DFT results

When cubic ZnS (-1.5% biaxial strain in the (001) plane) is calculated with PET-OMat-S (machine-learned potential), the lowest optical phonon at the zone centre (negative if imaginary) is 265.2 cm⁻¹.
We ran MACE-MPA-0 (machine-learned potential) on PtNi$_{3}$Ge$_{4}$ (Pm, No. 6) and found that its lowest optical phonon at the zone centre (negative if imaginary) is 74.47 cm⁻¹.
We ran PET-OMat-S (machine-learned potential) on Al5P3As2 (R3m) and found that its lowest optical phonon at the zone centre (negative if imaginary) is 55.66 cm⁻¹.
We ran r²SCAN on hcp Rh (at 3 GPa) and found that its lowest optical phonon at the zone centre (negative if imaginary) is 155.4 cm⁻¹.
We ran SevenNet-l3i5 (machine-learned potential) on ZrCrN$_{2}$ (P$\bar{6}$, No. 174) and found that its lowest optical phonon at the zone centre (negative if imaginary) is 93.36 cm⁻¹.
When MoSTe (R3m) (-2.4% biaxial strain in the (0001) plane) is calculated with rev-vdW-DF2, the lowest optical phonon at the zone centre (negative if imaginary) is 159.2 cm⁻¹.
When AgZrS$_{2}$ (R3m, No. 160) (on the lattice of LiZrS2) is calculated with GGA-PBE, the lowest optical phonon at the zone centre (negative if imaginary) is 70.44 cm⁻¹.
When TiCrC2 (R-3m) is calculated with PET-OMat-S (machine-learned potential), the lowest optical phonon at the zone centre (negative if imaginary) is 138.0 cm⁻¹.